Relaxed structures from a DFT study of Ag at the coincidence interface of Rh(111) with β-Si3N4(0001)

They can include metastable forms and reference structures, such as a clean host or a free molecule. Learned potentials proposed many of the starting structures, and made any amorphous part.

A periodic cell (AgN96Rh124Si72), relaxed in r2SCAN with the first 67 atoms held:
293
Lattice="13.4368 0 0 -6.7184 11.6366 0 0 0 22.7301" pbc="T T T"
Rh 10.272 2.327 1.402
Rh 6.217 4.758 1.366
Rh -0.51 6.887 1.366
Rh 3.595 9.337 1.402
Rh -5.709 11.634 1.366
Rh -0.433 11.614 1.402
Rh -0.466 2.345 1.535
Rh 4.921 2.306 1.535
Rh 8.904 4.659 1.485
Rh 2.261 6.991 1.535
Rh -1.768 9.264 1.485
Rh 6.298 9.356 1.485
Rh 11.728 0.051 1.618
Rh 7.529 2.377 1.618
Rh 0.896 9.215 1.618
Rh 3.647 0.031 1.661
Rh 8.957 0.002 1.681
Rh 2.267 2.318 1.717
Rh -1.8 4.586 1.661
Rh 0.871 4.637 1.717
Rh 3.578 4.687 1.717
Rh -3.114 6.835 1.651
Rh 4.869 7.025 1.661
Rh 7.474 7.039 1.651
Rh -4.362 9.404 1.651
N 11.208 1.064 20.898
N 2.041 1.397 20.892
N 6.912 1.42 20.898
N 4.489 4.951 20.892
N 0.186 5.294 20.892
N 8.804 5.269 20.897
N -2.246 8.872 20.897
N 6.876 9.138 20.897
N 2.033 9.158 20.898
Si 5.164 1.6 20.961
Si -1.199 2.488 20.961
Si 9.484 3.67 20.998
Si -1.53 5.523 21.014
Si 5.545 6.323 21.014
Si 2.751 7.554 20.961
Si 5.152 9.348 20.998
Si -1.201 10.26 20.998
Si -4.018 11.432 21.014
N -2.229 3.908 21.07
N 4.496 7.736 21.07
N -2.269 11.634 21.07
N 2.239 3.881 22.198
N 8.957 0.002 22.286
Si 10.708 0.246 22.33
Si 7.87 1.396 22.33
Si 1.521 2.25 22.301
N -0.155 2.424 22.279
N 4.697 2.535 22.279
Si 4.01 4.075 22.301
Si 1.185 5.318 22.301
N 2.175 6.682 22.279
N -4.48 7.76 22.282
Si 1.574 10 22.33
N 9.006 2.753 22.417
Si 8.342 6.039 22.371
N 6.59 6.101 22.415
N -1.86 6.539 22.415
Si -2.683 8.087 22.371
Si 7.775 9.152 22.371
N 4.597 10.22 22.417
N -0.169 10.305 22.417
N -4.733 10.638 22.415
Rh 6.289 1.532 3.691
Rh 11.617 1.548 3.693
Rh -3.1 8.52 3.748
Rh 2.254 8.558 3.688
Rh 7.612 8.572 3.75
Rh 0.884 1.532 3.761
Rh 3.639 1.55 3.827
Rh 8.957 1.563 3.798
Rh -0.468 3.838 3.824
Rh 4.954 3.881 3.76
Rh 7.608 3.887 3.808
Rh 10.298 3.858 3.803
Rh -1.78 6.193 3.79
Rh 0.886 6.23 3.768
Rh 3.563 6.246 3.825
Rh 6.257 6.203 3.793
Rh 8.929 6.186 3.75
Rh -0.451 8.523 3.802
Rh 4.912 8.551 3.797
Rh -4.471 10.877 3.791
Rh -1.767 10.865 3.799
Rh 0.889 10.855 3.804
Rh 3.595 10.857 3.802
Rh 6.287 10.865 3.805
Rh 2.242 3.875 3.871
Rh 2.223 0.789 5.946
Rh -0.427 5.436 5.947
Rh -4.475 7.76 5.881
Rh 4.954 0.792 5.977
Rh 7.624 0.789 5.962
Rh 10.316 0.769 5.956
Rh 12.976 0.78 5.977
Rh 0.877 3.104 6.011
Rh 3.594 3.086 6.01
Rh 6.28 3.089 5.987
Rh 8.968 3.113 5.995
Rh 11.645 3.078 5.991
Rh 2.256 5.444 6.003
Rh 4.926 5.41 5.952
Rh 7.608 5.427 5.964
Rh 10.299 5.433 5.964
Rh -1.78 7.753 5.963
Rh 0.908 7.764 5.965
Rh 3.568 7.774 5.987
Rh 6.279 7.764 5.959
Rh -5.816 10.095 5.968
Rh -3.126 10.081 5.964
Rh -0.454 10.092 5.998
Rh 2.225 10.084 5.963
Rh 4.933 10.075 5.99
Rh 0.879 0.01 8.131
Rh 3.562 0.029 8.094
Rh 6.282 4.63 8.137
Rh -1.744 4.671 8.095
Rh 4.927 6.943 8.094
Rh -3.166 7.008 8.131
Rh -0.422 6.998 8.129
Rh 7.659 7.006 8.126
Rh -4.469 9.264 8.13
Rh 6.278 0.046 8.151
Rh 8.962 0.001 8.152
Rh 2.236 2.322 8.163
Rh 10.344 2.309 8.157
Rh 7.663 2.365 8.209
Rh 3.594 4.646 8.153
Rh 0.906 4.669 8.158
Rh 8.997 4.676 8.178
Rh -1.805 9.339 8.186
Rh 0.854 9.313 8.165
Rh 3.547 9.293 8.162
Rh 6.274 9.271 8.175
Rh 4.949 11.585 8.187
Rh -0.42 2.325 8.27
Rh 4.927 2.341 8.271
Rh 2.232 6.965 8.259
Rh 6.344 6.207 10.183
Rh -1.81 6.274 10.185
Rh -4.511 10.805 10.18
Rh 9.045 1.623 10.333
Rh 2.246 3.875 10.29
Rh 10.492 3.865 10.292
Rh 4.826 8.399 10.293
Rh 2.151 8.575 10.34
Rh 3.635 10.801 10.328
Rh -1.858 11.008 10.298
Rh 11.659 1.411 10.361
Rh 6.391 1.677 10.37
Rh -0.517 8.563 10.424
Rh 6.296 10.789 10.438
Rh 0.95 1.474 10.503
Rh 3.567 1.706 10.506
Rh -0.287 3.824 10.518
Rh 7.693 3.942 10.488
Rh 4.979 3.954 10.511
Rh 3.477 6.095 10.509
Rh 0.817 6.208 10.507
Rh 8.999 6.218 10.453
Rh 7.601 8.502 10.47
Rh -3.148 8.563 10.467
Ag 0.895 10.931 10.609
N 2.072 1.363 12.282
Si 9.31 3.676 12.328
N 4.482 4.995 12.276
N 0.137 5.27 12.277
N 8.617 5.26 12.273
Si -1.586 5.557 12.317
Si 5.59 6.346 12.311
N -2.215 8.708 12.305
N 6.961 9.272 12.288
Si 5.251 9.489 12.322
Si -1.181 10.07 12.343
Si -4.037 11.366 12.318
N 11.206 1.218 12.385
N 6.762 1.382 12.398
Si 5.072 1.549 12.375
Si -1.203 2.579 12.368
N 11.072 3.95 12.384
Si 2.818 7.502 12.367
N 4.588 7.826 12.381
N 2.137 9.06 12.384
N -2.255 11.493 12.387
N 2.229 3.876 13.587
N 2.222 11.631 13.613
Si 10.684 0.241 13.674
Si 7.865 1.387 13.683
Si 1.549 2.274 13.677
Si 3.955 4.087 13.677
Si 1.185 5.266 13.676
Si 8.216 6.152 13.705
N 8.937 7.743 13.669
Si -2.764 7.914 13.726
Si 7.93 9.172 13.713
Si 1.564 9.998 13.679
N -0.185 2.5 13.769
N 4.62 2.471 13.773
N 8.873 2.824 13.76
N -2.046 6.343 13.788
N 6.501 6.337 13.78
N 2.249 6.653 13.768
N -0.189 10.139 13.752
N 4.723 10.293 13.752
N -4.492 10.572 13.786
N 4.476 4.907 15.149
N 11.187 1.04 15.167
N 1.999 1.414 15.15
N 6.924 1.417 15.174
Si 5.182 1.61 15.188
Si -1.208 2.449 15.185
Si 9.428 3.681 15.179
N 11.184 3.865 15.158
N 0.216 5.307 15.151
N 8.714 5.29 15.159
Si -1.537 5.472 15.197
Si 5.497 6.34 15.192
Si 2.717 7.566 15.184
N 4.465 7.767 15.152
N -2.246 8.782 15.168
N 2.012 9.171 15.169
N 6.933 9.186 15.164
Si 5.184 9.38 15.175
Si -1.203 10.201 15.18
Si -3.989 11.448 15.195
N -2.238 11.632 15.157
Si 10.696 0.19 16.599
Si 7.911 1.414 16.601
Si 1.524 2.266 16.594
N -0.227 2.439 16.62
N 4.705 2.465 16.624
N 8.935 2.848 16.628
N 2.232 3.876 16.579
Si 3.981 4.068 16.595
Si 1.193 5.296 16.595
Si 8.24 6.145 16.604
N -2.012 6.338 16.636
N 6.486 6.321 16.63
N 2.219 6.725 16.621
N 8.95 7.754 16.606
Si -2.739 7.944 16.613
Si 7.911 9.174 16.608
Si 1.525 10.026 16.599
N -0.228 10.193 16.625
N 4.709 10.225 16.625
N -4.497 10.606 16.635
N 2.232 11.634 16.591
N 11.207 1.025 18.045
N 1.997 1.407 18.04
N 6.937 1.438 18.048
N 4.493 4.907 18.04
N 0.215 5.32 18.041
N 8.717 5.288 18.048
N 1.996 9.171 18.045
Si 5.183 1.607 18.064
Si -1.206 2.459 18.062
Si 9.446 3.686 18.074
N 11.192 3.88 18.088
Si -1.537 5.491 18.088
Si 5.519 6.338 18.085
Si 2.727 7.567 18.061
N 4.476 7.756 18.085
N -2.229 8.787 18.052
N 6.932 9.195 18.051
Si 5.181 9.366 18.073
Si -1.205 10.219 18.075
Si -3.996 11.441 18.086
N -2.246 11.634 18.087
N 8.955 0 19.508
Si 10.704 0.183 19.481
Si 7.923 1.424 19.481
Si 1.522 2.268 19.476
N -0.228 2.451 19.493
N 4.705 2.459 19.495
N 8.96 2.844 19.525
N 2.237 3.88 19.489
Si 3.99 4.066 19.477
Si 1.199 5.305 19.476
Si 8.255 6.144 19.492
N 6.506 6.318 19.531
N -2.01 6.357 19.534
N 2.233 6.728 19.494
N 8.955 7.758 19.514
Si -2.735 7.959 19.495
Si 7.907 9.171 19.493
Si 1.521 10.031 19.48
N -0.227 10.219 19.523
N 4.696 10.212 19.524
N -4.505 10.599 19.534

A periodic cell (AgN96Rh124Si72), relaxed in r2SCAN with the first 67 atoms held:
293
Lattice="13.4368 0 0 -6.7184 11.6366 0 0 0 22.7301" pbc="T T T"
Rh 10.272 2.327 1.402
Rh 6.217 4.758 1.366
Rh -0.51 6.887 1.366
Rh 3.595 9.337 1.402
Rh -5.709 11.634 1.366
Rh -0.433 11.614 1.402
Rh -0.466 2.345 1.535
Rh 4.921 2.306 1.535
Rh 8.904 4.659 1.485
Rh 2.261 6.991 1.535
Rh -1.768 9.264 1.485
Rh 6.298 9.356 1.485
Rh 11.728 0.051 1.618
Rh 7.529 2.377 1.618
Rh 0.896 9.215 1.618
Rh 3.647 0.031 1.661
Rh 8.957 0.002 1.681
Rh 2.267 2.318 1.717
Rh -1.8 4.586 1.661
Rh 0.871 4.637 1.717
Rh 3.578 4.687 1.717
Rh -3.114 6.835 1.651
Rh 4.869 7.025 1.661
Rh 7.474 7.039 1.651
Rh -4.362 9.404 1.651
N 11.208 1.064 20.898
N 2.041 1.397 20.892
N 6.912 1.42 20.898
N 4.489 4.951 20.892
N 0.186 5.294 20.892
N 8.804 5.269 20.897
N -2.246 8.872 20.897
N 6.876 9.138 20.897
N 2.033 9.158 20.898
Si 5.164 1.6 20.961
Si -1.199 2.488 20.961
Si 9.484 3.67 20.998
Si -1.53 5.523 21.014
Si 5.545 6.323 21.014
Si 2.751 7.554 20.961
Si 5.152 9.348 20.998
Si -1.201 10.26 20.998
Si -4.018 11.432 21.014
N -2.229 3.908 21.07
N 4.496 7.736 21.07
N -2.269 11.634 21.07
N 2.239 3.881 22.198
N 8.957 0.002 22.286
Si 10.708 0.246 22.33
Si 7.87 1.396 22.33
Si 1.521 2.25 22.301
N -0.155 2.424 22.279
N 4.697 2.535 22.279
Si 4.01 4.075 22.301
Si 1.185 5.318 22.301
N 2.175 6.682 22.279
N -4.48 7.76 22.282
Si 1.574 10 22.33
N 9.006 2.753 22.417
Si 8.342 6.039 22.371
N 6.59 6.101 22.415
N -1.86 6.539 22.415
Si -2.683 8.087 22.371
Si 7.775 9.152 22.371
N 4.597 10.22 22.417
N -0.169 10.305 22.417
N -4.733 10.638 22.415
Rh 6.284 1.532 3.69
Rh 11.618 1.552 3.688
Rh 8.924 6.185 3.748
Rh -3.102 8.517 3.748
Rh 2.25 8.557 3.691
Rh 7.609 8.574 3.749
Rh 0.881 1.531 3.761
Rh 3.63 1.555 3.821
Rh 8.955 1.563 3.796
Rh -0.47 3.836 3.825
Rh 4.95 3.879 3.762
Rh 7.603 3.888 3.804
Rh 10.295 3.857 3.801
Rh -1.777 6.188 3.8
Rh 0.882 6.226 3.759
Rh 3.556 6.246 3.823
Rh 6.246 6.201 3.801
Rh -0.45 8.52 3.805
Rh 4.909 8.551 3.795
Rh -4.473 10.884 3.802
Rh -1.771 10.867 3.802
Rh 0.883 10.853 3.796
Rh 3.593 10.858 3.801
Rh 6.282 10.865 3.808
Rh 2.239 3.877 3.88
Rh 8.956 7.758 5.882
Rh 2.224 0.788 5.951
Rh 4.951 0.787 5.984
Rh 7.62 0.789 5.952
Rh 10.308 0.764 5.954
Rh 12.973 0.781 5.979
Rh 0.877 3.105 6.023
Rh 3.588 3.085 6.023
Rh 6.274 3.088 5.981
Rh 8.964 3.113 5.989
Rh 11.642 3.076 5.988
Rh -0.432 5.437 5.952
Rh 2.25 5.443 6.019
Rh 4.923 5.412 5.953
Rh 7.605 5.427 5.965
Rh 10.291 5.432 5.962
Rh -1.786 7.751 5.965
Rh 0.904 7.767 5.981
Rh 3.563 7.772 5.986
Rh 6.274 7.766 5.959
Rh -5.822 10.093 5.969
Rh -3.132 10.076 5.963
Rh -0.461 10.084 5.99
Rh 2.222 10.081 5.953
Rh 4.931 10.074 5.991
Rh 0.872 0.006 8.136
Rh 3.556 0.025 8.097
Rh 6.275 4.627 8.136
Rh -1.755 4.662 8.101
Rh 4.917 6.946 8.098
Rh -3.178 7.001 8.131
Rh -0.432 6.996 8.136
Rh 7.651 7.006 8.126
Rh -4.478 9.263 8.132
Rh 2.239 11.634 8.126
Rh 6.274 0.041 8.15
Rh 2.229 2.321 8.169
Rh 10.336 2.304 8.153
Rh 7.651 2.367 8.187
Rh 3.591 4.646 8.167
Rh 0.898 4.664 8.168
Rh 8.989 4.67 8.175
Rh -1.825 9.326 8.175
Rh 0.837 9.316 8.189
Rh 3.544 9.288 8.153
Rh 6.268 9.271 8.175
Rh 4.945 11.583 8.187
Rh -0.427 2.319 8.27
Rh 4.922 2.344 8.27
Rh 2.224 6.965 8.268
Rh 6.338 6.203 10.179
Rh -1.827 6.263 10.18
Rh -4.512 10.804 10.178
Rh 9.004 1.547 10.317
Rh 10.451 3.84 10.296
Rh 4.821 8.419 10.297
Rh 3.559 10.817 10.319
Rh 0.875 10.898 10.316
Rh -1.834 11.001 10.295
Rh 11.637 1.402 10.364
Rh 6.404 1.617 10.366
Rh -0.52 8.581 10.449
Rh 2.112 8.606 10.364
Rh 6.26 10.772 10.447
Rh 0.904 1.445 10.511
Rh 3.572 1.639 10.468
Rh -0.361 3.841 10.473
Rh 5.014 3.934 10.511
Rh 7.693 3.91 10.454
Rh 3.511 6.143 10.475
Rh 0.801 6.244 10.504
Rh 8.988 6.212 10.461
Rh 7.601 8.498 10.474
Rh -3.159 8.556 10.473
Ag 2.241 3.872 10.577
N 2.062 1.357 12.278
Si 9.308 3.696 12.332
N 4.505 4.986 12.275
N 0.145 5.286 12.275
N 8.638 5.282 12.29
Si -1.579 5.556 12.314
Si 5.602 6.343 12.312
N -2.177 8.716 12.293
N 6.974 9.268 12.293
Si 5.266 9.484 12.331
Si -1.138 10.09 12.332
Si -4.026 11.367 12.314
N 11.234 1.209 12.39
N 6.77 1.363 12.391
Si 5.081 1.558 12.362
Si -1.191 2.575 12.362
N 11.078 3.947 12.382
Si 2.827 7.5 12.363
N 4.599 7.824 12.381
N 2.151 9.06 12.39
N -2.242 11.497 12.38
N 8.958 -0.001 13.615
N 2.238 3.877 13.585
Si 10.698 0.242 13.676
Si 7.876 1.384 13.676
Si 1.556 2.273 13.677
Si 3.967 4.089 13.676
Si 1.19 5.269 13.676
Si 8.232 6.167 13.714
N 8.957 7.755 13.671
Si -2.742 7.922 13.717
Si 7.945 9.178 13.717
Si 1.579 10.007 13.675
N -0.175 2.513 13.767
N 4.628 2.47 13.766
N 8.875 2.829 13.755
N -2.037 6.346 13.784
N 6.514 6.345 13.782
N 2.262 6.651 13.766
N -0.171 10.149 13.754
N 4.732 10.291 13.754
N -4.479 10.576 13.784
N 4.486 4.909 15.149
N 0.222 5.31 15.15
N 11.198 1.043 15.167
N 2.007 1.416 15.151
N 6.933 1.419 15.168
Si 5.191 1.611 15.183
Si -1.201 2.455 15.183
Si 9.433 3.685 15.178
N 11.189 3.869 15.155
N 8.723 5.295 15.164
Si -1.53 5.476 15.194
Si 5.507 6.343 15.193
Si 2.725 7.569 15.182
N 4.474 7.768 15.154
N -2.231 8.785 15.165
N 2.022 9.174 15.167
N 6.942 9.19 15.165
Si 5.193 9.381 15.177
Si -1.191 10.205 15.177
Si -3.979 11.451 15.194
N -2.228 11.634 15.154
N 8.957 0 16.59
Si 10.703 0.193 16.598
Si 7.917 1.416 16.598
Si 1.529 2.268 16.594
N -0.221 2.443 16.62
N 4.712 2.466 16.619
N 8.94 2.85 16.626
N 2.239 3.879 16.578
Si 3.988 4.07 16.594
Si 1.199 5.298 16.594
Si 8.247 6.148 16.608
N -2.006 6.341 16.634
N 6.493 6.323 16.633
N 2.225 6.727 16.619
N -4.48 7.757 16.606
Si -2.731 7.947 16.609
Si 7.919 9.177 16.609
Si 1.533 10.028 16.598
N -0.221 10.197 16.625
N 4.715 10.226 16.625
N -4.49 10.608 16.634
N 11.211 1.027 18.045
N 2 1.409 18.04
N 6.941 1.439 18.045
N 4.497 4.908 18.039
N 0.219 5.321 18.04
N 2.001 9.172 18.045
N 4.477 -0.001 18.086
Si 5.188 1.609 18.061
Si -1.202 2.461 18.061
Si 9.449 3.687 18.074
N -2.241 3.881 18.086
N 8.721 5.289 18.05
Si -1.534 5.493 18.086
Si 5.522 6.339 18.085
Si 2.731 7.568 18.061
N 4.48 7.758 18.086
N -2.224 8.789 18.05
N 6.936 9.197 18.051
Si 5.185 9.367 18.074
Si -1.2 10.22 18.074
Si -3.991 11.442 18.086
N 8.957 0.001 19.508
Si 10.706 0.184 19.481
Si 7.924 1.424 19.481
Si 1.523 2.269 19.476
N -0.226 2.452 19.494
N 4.708 2.459 19.494
N 8.961 2.844 19.524
N 2.239 3.88 19.49
Si 3.992 4.066 19.476
Si 1.201 5.305 19.476
Si 8.257 6.146 19.493
N 6.508 6.319 19.532
N -2.008 6.358 19.533
N 2.234 6.728 19.494
N -4.48 7.759 19.513
Si -2.733 7.96 19.493
Si 7.909 9.171 19.494
Si 1.523 10.032 19.48
N -0.225 10.22 19.524
N 4.698 10.213 19.524
N -4.503 10.6 19.533

A periodic cell (AgN96Rh124Si72), relaxed in r2SCAN with the first 67 atoms held:
293
Lattice="13.4368 0 0 -6.7184 11.6366 0 0 0 22.7301" pbc="T T T"
Rh 10.272 2.327 1.402
Rh 6.217 4.758 1.366
Rh -0.51 6.887 1.366
Rh 3.595 9.337 1.402
Rh -5.709 11.634 1.366
Rh -0.433 11.614 1.402
Rh -0.466 2.345 1.535
Rh 4.921 2.306 1.535
Rh 8.904 4.659 1.485
Rh 2.261 6.991 1.535
Rh -1.768 9.264 1.485
Rh 6.298 9.356 1.485
Rh 11.728 0.051 1.618
Rh 7.529 2.377 1.618
Rh 0.896 9.215 1.618
Rh 3.647 0.031 1.661
Rh 8.957 0.002 1.681
Rh 2.267 2.318 1.717
Rh -1.8 4.586 1.661
Rh 0.871 4.637 1.717
Rh 3.578 4.687 1.717
Rh -3.114 6.835 1.651
Rh 4.869 7.025 1.661
Rh 7.474 7.039 1.651
Rh -4.362 9.404 1.651
N 11.208 1.064 20.898
N 2.041 1.397 20.892
N 6.912 1.42 20.898
N 4.489 4.951 20.892
N 0.186 5.294 20.892
N 8.804 5.269 20.897
N -2.246 8.872 20.897
N 6.876 9.138 20.897
N 2.033 9.158 20.898
Si 5.164 1.6 20.961
Si -1.199 2.488 20.961
Si 9.484 3.67 20.998
Si -1.53 5.523 21.014
Si 5.545 6.323 21.014
Si 2.751 7.554 20.961
Si 5.152 9.348 20.998
Si -1.201 10.26 20.998
Si -4.018 11.432 21.014
N -2.229 3.908 21.07
N 4.496 7.736 21.07
N -2.269 11.634 21.07
N 2.239 3.881 22.198
N 8.957 0.002 22.286
Si 10.708 0.246 22.33
Si 7.87 1.396 22.33
Si 1.521 2.25 22.301
N -0.155 2.424 22.279
N 4.697 2.535 22.279
Si 4.01 4.075 22.301
Si 1.185 5.318 22.301
N 2.175 6.682 22.279
N -4.48 7.76 22.282
Si 1.574 10 22.33
N 9.006 2.753 22.417
Si 8.342 6.039 22.371
N 6.59 6.101 22.415
N -1.86 6.539 22.415
Si -2.683 8.087 22.371
Si 7.775 9.152 22.371
N 4.597 10.22 22.417
N -0.169 10.305 22.417
N -4.733 10.638 22.415
Rh 6.292 1.531 3.692
Rh 11.626 1.549 3.688
Rh -3.097 8.516 3.746
Rh 2.259 8.555 3.684
Rh 7.616 8.568 3.75
Rh 0.89 1.527 3.761
Rh 3.636 1.552 3.821
Rh 8.962 1.563 3.796
Rh -0.463 3.838 3.827
Rh 4.957 3.877 3.762
Rh 7.612 3.885 3.808
Rh 10.303 3.855 3.801
Rh -1.776 6.189 3.79
Rh 0.89 6.221 3.757
Rh 3.567 6.243 3.825
Rh 6.26 6.2 3.795
Rh 8.932 6.183 3.751
Rh -0.446 8.516 3.804
Rh 4.921 8.546 3.795
Rh -4.46 10.872 3.798
Rh -1.763 10.867 3.798
Rh 0.891 10.853 3.792
Rh 3.599 10.853 3.802
Rh 6.295 10.864 3.804
Rh 2.247 3.872 3.873
Rh 2.236 0.787 5.949
Rh 10.324 0.762 5.949
Rh -4.468 7.753 5.883
Rh 2.245 10.08 5.941
Rh -0.448 0.776 5.981
Rh 4.966 0.78 5.986
Rh 7.634 0.785 5.954
Rh 0.887 3.1 6.011
Rh 3.605 3.077 6.013
Rh 6.287 3.082 5.985
Rh 8.976 3.11 5.995
Rh 11.652 3.066 5.982
Rh -3.133 5.428 5.964
Rh -0.421 5.431 5.95
Rh 2.263 5.441 6.006
Rh 4.933 5.403 5.952
Rh 7.614 5.422 5.967
Rh -1.773 7.748 5.967
Rh 0.916 7.76 5.962
Rh 3.581 7.768 5.982
Rh 6.288 7.759 5.962
Rh -5.806 10.09 5.971
Rh -3.124 10.079 5.957
Rh -0.448 10.082 5.981
Rh 4.952 10.074 5.984
Rh 3.576 0.019 8.103
Rh -1.742 4.65 8.086
Rh 6.284 4.621 8.135
Rh 4.934 6.932 8.095
Rh -3.16 7.008 8.141
Rh -0.417 6.995 8.122
Rh 7.664 6.998 8.133
Rh -4.462 9.257 8.135
Rh 0.893 9.321 8.12
Rh 3.578 9.282 8.142
Rh -5.825 11.635 8.137
Rh 2.267 11.632 8.122
Rh 6.298 0.024 8.164
Rh 2.241 2.315 8.159
Rh 10.354 2.299 8.153
Rh 7.669 2.363 8.197
Rh 3.603 4.637 8.158
Rh 0.911 4.658 8.161
Rh 9.004 4.668 8.18
Rh -1.806 9.332 8.164
Rh 6.285 9.265 8.176
Rh 4.968 11.578 8.192
Rh -0.416 2.315 8.268
Rh 4.942 2.333 8.268
Rh 2.241 6.958 8.261
Rh -1.822 6.216 10.166
Rh 6.345 6.187 10.187
Rh -4.483 10.796 10.183
Rh 9.033 1.542 10.326
Rh 10.477 3.829 10.299
Rh 2.255 3.856 10.296
Rh 4.841 8.395 10.291
Rh 2.193 8.586 10.319
Rh 3.602 10.8 10.329
Rh 0.93 10.907 10.297
Rh -1.802 11.011 10.32
Rh 11.665 1.4 10.367
Rh 6.431 1.594 10.368
Rh 0.946 1.461 10.496
Rh 3.561 1.688 10.483
Rh -0.296 3.805 10.518
Rh 5 3.925 10.535
Rh 7.696 3.901 10.456
Rh 0.854 6.134 10.481
Rh 3.493 6.081 10.521
Rh 8.998 6.207 10.468
Rh -3.155 8.533 10.489
Ag -0.443 8.527 10.526
Rh 7.601 8.492 10.47
Rh 6.298 10.774 10.466
N 2.038 1.382 12.283
Si 9.299 3.704 12.332
N 4.477 5.002 12.277
N 0.127 5.274 12.279
N 8.629 5.291 12.294
Si -1.595 5.575 12.32
Si 5.585 6.354 12.313
N 6.953 9.3 12.279
Si 5.237 9.5 12.325
Si -4.057 11.396 12.322
N 11.21 1.223 12.389
N 6.75 1.402 12.398
Si 5.067 1.617 12.362
Si -1.215 2.592 12.377
N 11.064 3.962 12.388
Si 2.81 7.509 12.358
N 4.583 7.836 12.382
N -2.307 8.806 12.368
N 2.109 9.063 12.368
Si -1.249 10.139 12.394
N -2.283 11.569 12.395
N 8.933 0.006 13.607
N 2.218 3.89 13.593
Si 10.676 0.253 13.676
Si 7.859 1.397 13.678
Si 1.535 2.291 13.682
Si 3.941 4.108 13.685
Si 1.173 5.279 13.676
Si 8.206 6.171 13.72
N 8.91 7.761 13.694
Si -2.794 7.945 13.747
Si 7.916 9.195 13.715
Si 1.549 10.013 13.663
N -0.196 2.518 13.776
N 4.613 2.499 13.78
N 8.865 2.837 13.757
N 6.489 6.345 13.785
N -2.055 6.373 13.787
N 2.242 6.664 13.762
N -0.206 10.165 13.758
N 4.71 10.302 13.754
N -4.512 10.597 13.788
N 4.471 0.009 15.162
N 11.178 1.052 15.169
N 1.992 1.43 15.152
N 6.917 1.428 15.17
Si 5.175 1.623 15.186
Si -1.218 2.464 15.19
Si 9.419 3.693 15.179
N 11.175 3.882 15.158
N 4.463 4.925 15.157
N 0.206 5.323 15.151
N 8.705 5.3 15.166
Si -1.547 5.492 15.195
Si 5.487 6.354 15.197
Si 2.705 7.579 15.18
N 4.454 7.779 15.154
N -2.258 8.797 15.192
N 1.996 9.182 15.157
N 6.92 9.202 15.166
Si 5.173 9.392 15.178
Si -1.214 10.213 15.195
Si -4 11.464 15.197
N 8.943 0.006 16.589
Si 10.689 0.2 16.6
Si 7.904 1.423 16.599
Si 1.517 2.277 16.597
N -0.234 2.449 16.623
N 4.7 2.475 16.625
N 8.93 2.855 16.627
N 2.224 3.888 16.582
Si 3.974 4.078 16.599
Si 1.185 5.307 16.593
Si 8.233 6.154 16.61
N -2.02 6.348 16.641
N 6.479 6.331 16.633
N 2.211 6.736 16.618
N 8.941 7.763 16.615
Si -2.747 7.953 16.626
Si 7.903 9.184 16.608
Si 1.52 10.034 16.595
N -0.233 10.204 16.632
N 4.699 10.233 16.628
N -4.507 10.616 16.636
N 11.202 1.031 18.047
N 1.993 1.414 18.04
N 6.933 1.444 18.047
N 4.488 4.914 18.043
N 0.21 5.326 18.042
N 8.712 5.292 18.05
N 1.993 9.177 18.041
N 4.468 0.003 18.089
Si 5.179 1.614 18.064
Si -1.211 2.465 18.065
Si 9.441 3.691 18.074
N 11.187 3.885 18.089
Si -1.542 5.496 18.089
Si 5.513 6.344 18.088
Si 2.722 7.573 18.059
N 4.471 7.762 18.086
N -2.233 8.794 18.062
N 6.926 9.201 18.052
Si 5.175 9.372 18.075
Si -1.209 10.225 18.081
Si -4 11.447 18.087
N 8.953 0.003 19.508
Si 10.702 0.186 19.482
Si 7.921 1.426 19.48
Si 1.52 2.271 19.477
N -0.23 2.454 19.494
N 4.703 2.462 19.497
N 8.957 2.846 19.525
N 2.234 3.882 19.491
Si 3.987 4.068 19.478
Si 1.197 5.308 19.475
Si 8.253 6.147 19.494
N 6.504 6.321 19.532
N -2.013 6.359 19.536
N 2.23 6.731 19.493
N 8.952 7.76 19.517
Si -2.738 7.96 19.499
Si 7.905 9.174 19.492
Si 1.52 10.033 19.48
N -0.227 10.223 19.526
N 4.693 10.215 19.526
N -4.508 10.602 19.533
